Simulation summary

1. wurtzite AlN, Zr_Al, charge 0, spin 1/2, about Cs symmetry, nucleus: Al with 4 N at 1.85 to 1.90 Å, 3.2 Å from the atom with the most spin, mean of 2 alike: hybrid DFT (HSE06) (remark: the isotropic part lacks core polarization) ²⁷Al Fermi contact coupling A_iso 17.9 MHz, axial part b of the aluminum-27 hyperfine interaction (A∥ = A_iso + 2b) 1.29 MHz